Computed values

exchange reaction SiH2I2(g) + Al(CH3)2Cl(g) → SiHClI2(g) + AlH(CH3)2(g); transition-state theory with Eckart tunneling on ωB97M-V//ωB97X-D3(BJ) (remark: not checked against measurements); log₁₀ of the rate coefficient in cm³ molecule⁻¹ s⁻¹ at 100 °C in the high-pressure limit -26.7; log₁₀ of the rate coefficient in cm³ molecule⁻¹ s⁻¹ at 200 °C in the high-pressure limit -24.3; log₁₀ of the rate coefficient in cm³ molecule⁻¹ s⁻¹ at 300 °C in the high-pressure limit -22.7; log₁₀ of the rate coefficient in cm³ molecule⁻¹ s⁻¹ at 400 °C in the high-pressure limit -21.6
amorphous HfO2 loaded with 0.8 nm⁻² HCl, starting from the bare surface, recoil ejection of Cl from the surface, kick along the outward normal to the Cl atom, which has 1 Cl-Hf bond to the surface and is outermost, 1.19 nm² cell at 0 K, one trajectory after a recoil of 6.135 eV; r²SCAN molecular dynamics (remark: a learned potential made the glass); PE gain (t = 10.3 fs) 0.90 eV; PE gain (t = 19.3 fs) 1.82 eV; PE gain (t = 29.8 fs) 2.62 eV; PE gain (t = 41.8 fs) 3.24 eV; PE gain (t = 55.3 fs) 3.70 eV; PE gain (t = 70.3 fs) 4.01 eV
polar Pca2₁ phase of Hf0.5Zr0.5O2 with 18.8 cat.% Tb and compensating vacancies on 4.69% of O sites, stress-free, one quasi-random Hf13Zr13Tb6O61 cell; PBEsol (remark: the polar phase is strongly distorted; a more distorted form of the stress-free polar phase is lower); mean static dielectric constant at fixed strain 27.2; clamped static relative permittivity along a (long axis) 22.9; ε22(0), electronic plus ionic, at fixed strain 26.1; κ along the polar axis c (static, fixed strain) 32.4
exchange reaction Co(CH2CHCH2)(CO)3(g) + Al(C2H5)3(g) → Co(C2H5)(CO)3(g) + Al(CH2CHCH2)(C2H5)2(g); ωB97X-D3(BJ); TS entropy at 298 K and 1 bar relative to separated reactants (singlet pathway, step 1 of 2) -200.0 J/(mol K); zero-point vibrational energy (ZPVE) of the transition state relative to the separated reactants for singlet step 1 of 2 4.7 kJ/mol
fluorinated β-Ga2O3 (010) surface with an F coverage of 11.6 nm⁻², ligand transfer F* + NbCl5 → Cl* + NbFCl4, which hands Cl to a top Ga atom (originally bonded to 3 F and 2 O), 1.37 nm² cell; rev-vdW-DF2//r²SCAN+rVV10 (remark: not checked against measurements; the ligand ends on another atom; the surface is metastable, as it has a lower form); reaction energy from the most strongly bound state found to the separated products 1.66 eV
bare Mo(110), band of the in-plane vibration of H bonded to three Mo (mixed with the up-and-down vibration of H bonded to three Mo; 2 modes per cell) at the reacting site after the step NH2* → NH* + H* (earlier: NH2 is adsorbed alone), 1.1 nm² cell; PBEsol (remark: such values missed their lab check in r2SCAN+rVV10; the product may have lower forms); harmonic vibrational frequency (intensity-weighted average) 805 cm-1
a-In–Ga–Zn–O with cation ratio In:Ga:Zn = 3:2:1, In atom (with a share of the trapped electrons; neighbours O at 2.11, 2.22 and 2.25 Å; nearest metal In at 2.92 Å; 2.64 Å from the defect) at interstitial H (charge -1; as a hydroxyl; nearest metals Ga at 2.3 Å, Ga at 2.5 Å, In at 2.6 Å, In at 3.1 Å and In at 3.2 Å); HSE06 on r²SCAN geometries (remark: such values missed their lab check, which had only other elements; a learned potential made the glass; metals trap two of the electrons, and in HSE06 such forms are almost never as stable as charge +1; includes a lasting rearrangement of the glass); ¹¹⁵In NMR quadrupolar coupling parameter C_Q -359 MHz; quadrupolar asymmetry parameter ηQ 0.30
In-Zn-O in the amorphous phase (In:Zn at. ratio 1:3), O atom (of a hydroxyl; neighbours Zn at 2.01 Å (which has 4 O), In at 2.10 Å (5 O), In at 2.54 Å (6 O); H at 0.997 Å; 1.0 Å from the defect) at interstitial H (charge +1; as a hydroxyl; nearest metals Zn at 2.3 Å, Zn at 2.5 Å, In at 2.8 Å, In at 2.8 Å and In at 3.0 Å), 1 eV broadening, energy scale calibrated to ZnO's measured peak; LAK with a full core hole on r²SCAN geometries (remark: such values missed their lab check; a learned potential made the glass; includes a lasting rearrangement of the glass); O K-edge XANES onset energy at σ = 0.25 Mb 533.27 eV; center of mass of the O K-edge XAS spectrum between 528 and 548 eV 539.49 eV; O K-edge XANES peak energy (peak 1 of 2) 537.7 eV; O K-edge NEXAFS peak energy (2nd peak out of 2) 541.9 eV
gaseous AgH, name: silver monohydride; binary-encounter-Bethe (BEB) theory on G0W0 levels//ωB97X-D3(BJ) (remark: not checked against measurements); Maxwellian electron-impact ionization rate coefficient at Te = 2 eV 2.8e-16 m³/s; Maxwellian electron-impact ionization rate coefficient at Te = 3 eV 1.9e-15 m³/s; Maxwellian electron-impact ionization rate coefficient at Te = 5 eV 1.1e-14 m³/s; Maxwellian electron-impact ionization rate coefficient at Te = 10 eV 5e-14 m³/s
Ga-Zn-O in the amorphous phase (Ga:Zn at. ratio 2:1), Zn atom (bonded to 4 O; 3.50 Å from the defect) at interstitial H (charge -1; as a hydroxyl; nearest metals Ga at 2.5 Å, Zn at 2.6 Å, Ga at 2.7 Å, Zn at 2.7 Å and Zn at 2.9 Å); HSE06 on r²SCAN geometries (remark: such values missed their lab check; a learned potential made the glass; metals trap two of the electrons; includes a lasting rearrangement of the glass); ⁶⁷Zn quadrupole coupling constant (C_Q) 11.2 MHz
amorphous In-Ga oxide (In:Ga = 2:1), O atom (bonded to 3 Ga; to 1 In and 2 Ga without the defect; 2.16 Å from the defect) at an O vacancy (charge 0; the missing O was bonded to 2 In and 2 Ga; nearest metals In at 1.8 Å, Ga at 1.8 Å, In at 2.1 Å, Ga at 2.3 Å and Ga at 3.7 Å); r2SCAN (remark: not checked against measurements; a learned potential made the glass; with the core hole its sign may differ); O 1s binding energy shift in the initial-state approximation, relative to the O mean in the pristine film 0.16 eV; initial-state O 1s core-level binding energy shift relative to the same atom in the defect-free structure 0.04 eV
α-cristobalite SiO2(101) with 4.9 single silanols per nm², reaction O-AlMe(OiPr)* + N2O → O-Al(OMe)(OiPr)* + N2 (oxidant's insertion; following O-H* + AlMe2(OiPr) → O-AlMe(OiPr)* + CH4; the grafted Al is bonded to one O and one OH of the surface), 1.63 nm² cell; r²SCAN+rVV10; Hirshfeld atomic charge q of the C reaction center at the transition state -0.18 e; Hirshfeld atomic charge q of the N reaction center at the transition state 0.14 e; Hirshfeld atomic charge q of the O reaction center at the transition state -0.15 e; highest occupied orbital energy E_HOMO of the reacted slab (vacuum level at zero, any gaseous product desorbed) -6.47 eV; lowest unoccupied eigenvalue of the final-state slab (E_vac = 0, any gas-phase product removed) -1.53 eV
a-Al2O3/a-In3GaZn2O8 stack, Al atom (bonded to 4 O at 1.75 to 1.91 Å and 1 F at 1.87 Å; bonded to the added F; 2.2 Å into the amorphous Al2O3 from the interface) at an O vacancy with added F (charge +1; 1.8 Å into the amorphous Al2O3 from the interface) in a stack; r²SCAN ΔSCF on HSE06 geometries (remark: atoms' shifts narrowly missed their lab check; one small model of the interface; includes a wider rearrangement of the stack; the frozen core made Al's shifts 12% off in test molecules); Al 2p binding energy shift with respect to the same atom without the defect 0.80 eV
a-In–Ga–Zn–O with cation ratio In:Ga:Zn = 1:1:2, 13 O atoms (those within 4 Å of the defect) at an O vacancy holding one H (charge +1; as H on metal; the missing O was bonded to 2 Ga and 1 Zn; nearest metals Ga at 1.8 Å, Zn at 2.2 Å, Ga at 2.9 Å, Zn at 3.1 Å and Zn at 3.2 Å); r2SCAN (remark: not checked against measurements; a learned potential made the glass; includes a lasting rearrangement of the glass; without the cell's charged background, about 0.2 eV higher per unit of positive charge); average O 1s XPS binding-energy shift (initial-state approximation, referenced to the same atoms without the defect) 0.16 eV
bare GaN(10-10) surface, Al atom (bonded to 3 C, and to N of the surface) of intact adsorbed AlEt3, coverage 1.01 per nm²; PBEsol ΔSCF on r²SCAN+rVV10 geometries (remark: not checked against measurements; at best metastable, as a reacted form is lower); Al 2p3/2 core-level shift relative to Al bonded to 3 C in gas-phase AlEt3 -0.95 eV
atomic H adsorbed on Si-terminated PtSi(011) (axes b < a < c) precovered with 7.6 F per nm², 1.58 nm² cell; r²SCAN+rVV10//rev-vdW-DF2 (remark: the same calculation in rev-vdW-DF2 missed its lab check on clean surfaces; the surface itself rearranges; the layer rearranges into a lower form than its reference; an adsorbed state may be short-lived; the layer has a lower arrangement that the search missed; may include a further rebuilding of the surface); formation energy relative to H2(g) -0.07 eV; ΔE_ads relative to the clean surface (positive = weaker adsorption) 0.74 eV
amorphous In-Zn oxide (In:Zn = 1:5), Zn atom (bonded to 3 O; 3.85 Å from the defect) at an O vacancy (charge 0; the missing O was bonded to 1 In and 3 Zn; nearest metals Zn at 1.7 Å, In at 1.8 Å, Zn at 2.1 Å, Zn at 2.2 Å and Zn at 3.2 Å); LAK on r²SCAN geometries (remark: such values missed their lab check; a learned potential made the glass; includes a lasting rearrangement of the glass); ⁶⁷Zn quadrupole coupling constant (C_Q) 54.7 MHz
aqueous HF + H3O⁺ + Al(OH)F(H2O)-NHAl(OH)2(H2O) (AlN cluster model), intermediate of Al-N bond cleavage, 3 further explicit waters, etchant at 1 mol/L, its parts already together, a path on which the metal first binds the new group; at this point: with the bond whole and a new group other than water on the metal; ωB97M-V/SMD//B3LYP-D4; Al(central)–N(leaving) Wiberg index 0.40; q_IAO(central Al) 1.52 e; intrinsic atomic orbital (IAO) charge of the departing nitrogen -1.04 e
gas-phase dissociative ionization e⁻ + PCl2(NEt2) → PCl2 + NEt2⁺ (rearranged) + 2 e⁻; CCSD(T)//ωB97X-D3(BJ) (remark: not checked against measurements); thermodynamic energy threshold E_thr at 0 K 8.27 eV
Si dangling bond back-bonded to three C atoms near the SiO2/4H-SiC(11-20) interface, 0.8 Å into the 4H-SiC from interface 1, total charge 0, reaction: Si-H + HF → Si-F + H2; r²SCAN + harmonic transition-state theory (remark: one path at one site in one model; only H's modes are counted; no tunnelling; not checked against measurements); kf,H/kf,D at 125 °C 3.4; kf,H/kf,D at 400 °C 2.3; hydrogen/deuterium rate ratio of the back reaction at 125 °C 2.7; hydrogen/deuterium rate ratio of the back reaction at 400 °C 2.2
reaction Ni(dmap)2* → Ni(dmap)* + dmap* on Al/Ni-terminated NiAl(110) precovered with 12.2 Al per nm², 1.64 nm² cell, dmap: 1-dimethylamino-2-propoxide; rev-vdW-DF2 (remark: this method missed its lab check on clean surfaces' barriers; the saddle is mainly another motion than the bond's breaking; DFT didn't follow the whole path; further bonds break past the saddle); transition-state energy relative to the adsorbed reactant 0.12 eV; transition-state energy relative to the gas-phase reactant -2.19 eV
Nb3Al (space group Pm-3n); RPBE on rescaled r²SCAN geometries (remark: not checked against measurements); bulk ballistic G/A along [001] (T = 300 K) 0.961 ×10¹⁵ S/m²
adsorbate-free Ta (110) facet, Cl atom (bonded to 4 Ta of the surface) of reacted MoCl5 (split into Mo (on Ta) and 5 × Cl (on Ta)), coverage 0.81 per nm²; r²SCAN ΔSCF on r²SCAN+rVV10 geometries (remark: its lab check passed, but had no case like this; other products may be lower); EB(Cl 2p3/2) (EF = 0, calibrated to one experimental line) 199.85 eV
In-Ga-O in the amorphous phase (In:Ga at. ratio 1:5), O atom (bonded to 3 Ga; 2.79 Å from the defect) at an O vacancy (charge 0; the missing O was bonded to 3 Ga; nearest metals Ga at 1.7 Å, Ga at 2.2 Å, Ga at 2.2 Å, Ga at 3.4 Å and Ga at 3.5 Å); r2SCAN (remark: such values missed their lab check; a learned potential made the glass; includes a lasting rearrangement of the glass); ¹⁷O quadrupole coupling constant (C_Q) 4.65 MHz; quadrupolar asymmetry parameter ηQ 0.60
bare Cu2O(111) surface, C atom (in CH3; bonded to 3 H, and to O of the surface) of reacted AlMe2(OiPr) (split into C4H10AlO (on Cu and O) and CH3 (on O)), coverage 0.81 per nm²; r²SCAN on r²SCAN+rVV10 geometries (remark: another termination may be more stable; the surface is metastable, as it has a lower form; includes a rearrangement of the slab; other products may be lower; less sure, as electrons probably drifted into a level that the hole pulls down); Bader charge of C with the core hole (hole charge included) -0.60 e; Bader electrons gained by the adsorbate upon core-hole creation (overestimates the charge transfer) 0.61
reaction HfCpNCl2* → HfCpCl2* + N* on Hf/N-terminated HfN(100); r²SCAN+rVV10//rev-vdW-DF2 (remark: the same calculation in rev-vdW-DF2 missed its lab check; the saddle has no imaginary mode on a rigid slab); transition-state energy relative to the adsorbed reactant 2.09 eV
SiO2 on Si0.75Ge0.25(001) strained to Si, O atom (bonded to 2 Si at 1.62 Å with an angle of 148°; 2.4 Å from the defect's centre; 5.5 Å into the amorphous SiO2 from the other interface) at an O vacancy (charge 0; 4.5 Å into the amorphous SiO2 from the interface) in a stack; PBEsol ΔSCF on HSE06 geometries (remark: atoms' shifts narrowly missed their lab check; one small model of the interface; the alloy is an ordered stand-in); O 1s binding energy shift with respect to the same atom without the defect -0.11 eV; contribution of initial-state effects to the oxygen 1s XPS shift compared with the same atom without the defect 0.13 eV; O 1s chemical shift due to final-state effects, relative to the same atom in the defect-free system -0.24 eV
interstitial Ni in amorphous SiBCN containing 8% H, charge 0, mean over cells; PBEsol on r²SCAN geometries (remark: not checked against measurements; the glass is a bond-switching model; the guest binds to a flaw of the glass in some cells; a lower path may be missing); energy barrier to migrate 10 Å from the most stable site 2.58 eV
monoclinic ZrO2 (space group No. 14), Y–N complex (Y_Zr–N_O), charge -1, spin 1/2, on the O site with 4 Zr at a mean 2.21 Å, about C1 symmetry, nucleus: Y with 6 O at 2.15 to 2.34 Å and 1 N at 2.46 Å, part of the defect, 2.46 Å from the atom with the most spin; DD-PBE0 on HSE06 geometries (remark: this charge is never the stable one; the isotropic part lacks core polarization); ⁸⁹Y isotropic hyperfine coupling constant -14.7 MHz; ⁸⁹Y dipolar hyperfine coupling constant T (A∥ = A_iso + 2T) -5.56 MHz
reaction SiCl2OC(CH3)(CHC(CH3)(O))* → acac* + SiCl2* on Sc/Si-terminated ScSi(010) (axes c < a < b), acac: acetylacetonate; rev-vdW-DF2 (remark: this method missed its lab check; the barrier may be too low, as DFT didn't follow the whole path); transition-state energy relative to the adsorbed reactant 0.81 eV
bare amorphous Al2O3, one impact of a neutral 35 eV Ar atom, incident along the normal, aimed at a point 0.1 Å from the middle of the widest gap between the top atoms, on a line that passes 0.60 Å from O 1.6 Å below the top and 1.78 Å from Al 1.7 Å below the top, slab at 0 K, depths below the host's highest atom, negative above it; r²SCAN molecular dynamics (remark: one trajectory, not a mean; a learned potential made the glass); r(projectile–nearest atom) at t = 32.8 fs 2.04 angstrom; r(projectile–nearest atom) at t = 45.5 fs 2.06 angstrom; r(projectile–nearest atom) at t = 101.2 fs 2.42 angstrom; r(projectile–nearest atom) at t = 148.7 fs 2.60 angstrom; r(projectile–nearest atom) at t = 202.8 fs 3.39 angstrom; r(projectile–nearest atom) at t = 237.3 fs 3.71 angstrom
reaction NiCl2(gas) + 2/3 NH3(gas) ⟶ Ni(solid) + 1/3 N2(gas) + 2 HCl(gas); CCSD(T) with measured sublimation enthalpies; ΔH_rxn(298 K) -0.86 eV